Simulation summary

When a substitutional K impurity at the Ni site (KNi) in Ni3Si (nickel silicide) [Pm-3m] is calculated with optB86b-vdW on r2SCAN geometries (remark: not checked against measurements), the solution energy (against bulk K and bulk Ni) is 6.29 eV.

We ran DFT-r2SCAN on iridium interstitial in amorphous GeSe (charge +3, Fermi level at mid-gap, mean over cells' lowest sites) (remark: not checked against measurements; a learned potential made the glass) and found that its solution energy (against bulk Ir) is 0.06 eV and its solution energy (against a free Ir atom) is -7.04 eV.